Simulation summary

[DFT (r2SCAN)] Pt3Cd2 [#155]: ΔEf = 0.0 eV atom⁻¹
[perturbation theory (r2SCAN)] Li2PbGeS4 [#121]: ε∞ (AMSET input) = 6.8
[Meep, on r2SCAN] Mn5Si3-type Zr5Si3: wire-grid polarizer extinction ratio at 365 nm = 26.9 dB, wire-grid polarizer transmittance at 365 nm = 65 %
[DFT (r2SCAN)] LuOs2Si2 [I4/mmm]: bulk modulus = 187 GPa
[r2SCAN+rVV10] Y2In2Se5 [#164], (0001) surface plane (remark: perhaps lowered by a distortion): surface energy per unit area = 0.2 J/m2
[r2SCAN+DMFT at 600 K with a fixed double counting, paramagnetic, from the conductivity under 0.5 eV] Sc2Mn3Fe [#63]: DMFT plasma frequency from the optical conductivity below 0.5 eV = 4.09 eV
[r2SCAN, for the best-conducting or the mean polarisation] Li3Nb4VO12 [#1] (remark: above a zero of ε1 at 0.78 eV that is too damped to count): lowest plasmon energy ħω_p (highest-conductivity or averaged polarization) = 22.96 eV
[HSE06 with spin-orbit coupling, on the junction's k-mesh] ilmenite-type magnesium metagermanate: calculated band gap of the junction material with spin-orbit coupling = 5.93 eV
[DFT (r2SCAN)] Sc4TiN5 [#139]: relative width of the superconducting gap distribution on the Fermi surface in r2SCAN, with any spin-orbit coupling correction = 352 %, clean-limit London penetration depth (r2SCAN, with any spin-orbit correction) = 65 nm, r2SCAN superconducting coherence length in the clean limit, including any spin-orbit correction = 1002 nm, λ⟨ω²⟩ (r2SCAN, with any SOC correction) = 732 meV², ωln = 34.4 meV
[DFT (r2SCAN)] Zr3In [#194]: ΔEf = -0.3 eV atom⁻¹
[r2SCAN+rVV10] MgBe2Se3 [#9]: net magnetization = 0.0 μ_B/atom
[r2SCAN+U] Pb2Cu(PO4)2 [#2]: ΔEf = -2.0 eV atom⁻¹
[DFT (r2SCAN)] ZrPt8 [#139], (211) surface plane: work function φ = 5.0 eV
[hybrid DFT (HSE06)] cubic potassium zinc fluoride: calculated electronic band gap = 6.4 eV
[G₀W₀@r2SCAN (with r2SCAN's spin-orbit coupling added)] Na2Ca3I8 [#12]: calculated min. direct gap (G0W0, incl. SOC) = 5.94 eV, smallest vertical gap minus band gap by single-shot GW including spin-orbit effects = 0.00 eV
[r2SCAN+rVV10] NaMn3Cl8 [#12] (remark: without scattering by electrons or spins): lattice thermal conductivity along the a axis at 300 K from the Boltzmann transport equation with r2SCAN = 1.48 W/m·K, BTE-calculated b-direction phonon thermal conductivity κph at 300 K in r2SCAN = 2.23 W/m·K, r2SCAN BTE lattice thermal conductivity along c at 300 K = 0.96 W/m·K, κL (avg., isotopically pure, 300 K, r2SCAN-BTE) = 1.45 W/m·K, lattice contribution to the thermal conductivity at 300 K, maximized over direction (Boltzmann equation, r2SCAN functional) = 2.23 W/m·K
[r2SCAN+rVV10, for the best-conducting or the mean polarisation] Cu2TeSe2 [#12] (remark: above a zero of ε1 at 0.88 eV that is too damped to count): lowest plasmon energy ħω_p (highest-conductivity or averaged polarization) = 17.98 eV
[r2SCAN+U] NiMn2V3(PO4)6 [#146] (remark: without scattering by spins): a-axis lattice thermal conductivity κ_lat at 300 K (r2SCAN+U, phonon BTE) = 2.57 W/m·K, lattice thermal conductivity along the b axis at 300 K (BTE, r2SCAN+U) = 2.57 W/m·K, lattice thermal conductivity along the c axis at 300 K (BTE, r2SCAN+U) = 2.51 W/m·K, lattice thermal conductivity along the most conductive direction at 300 K (BTE, r2SCAN+U) = 2.57 W/m·K, directionally averaged isotopically pure lattice thermal conductivity κ_lat at 300 K from the Boltzmann transport equation with r²SCAN+U = 2.55 W/m·K
[AMSET without the carriers' screening of phonons (r2SCAN's bands fitted to HSE06's, with spin-orbit coupling)] K2BeSnTe4 [I-42m]: relative contribution of polar optical phonons to electron scattering in the pure crystal at 300 K = 99 %, AMSET n-type PF_best/PF_worst at 300 K and the optimal doping for the best axis = 6.6, n-type PF_max at 300 K (AMSET, best axis) = 3.3 μW/(cm K²), n-type electrical conductivity from AMSET at a carrier density of 10¹⁹ cm⁻³ and T = 300 K = 38 S/cm, AMSET carrier mobility at an n-type doping level of 10¹⁹ cm⁻³ and T = 300 K = 23 cm² V⁻¹ s⁻¹
[the bands' velocities (r2SCAN, with PBEsol's spin-orbit correction)] Zr6Tc5Au [#164], spin-orbit: if heavy: Drude plasma frequency from r2SCAN, SOC-corrected where applicable = 4.21 eV
[r2SCAN+rVV10] Cd4Te3S [#115], (001) surface plane: surface energy per unit area = 0.5 J/m2
[DFT (r2SCAN)] TaBSe [#63]: net magnetization = 0.0 μ_B/atom
[DFT (r2SCAN)] monoclinic Nb6C5: Allen-Dynes logarithmic average frequency ωln calculated with the r2SCAN functional = 33.4 meV, London magnetic penetration depth of the defect-free crystal from r2SCAN = 66 nm, r2SCAN superconducting coherence length in the clean limit = 108 nm, relative spread of the superconducting gap Δk across the Fermi surface in r2SCAN = 46 %, electron–phonon coupling constant times mean square phonon energy in r2SCAN = 1128 meV²
[r2SCAN+rVV10] KZnBe3F9 [#188]: crystallographic density Dx = 2.83 g/cm^3, decomposition energy (negative if stable) = -6 meV per atom, cohesive energy = 4.89 eV atom⁻¹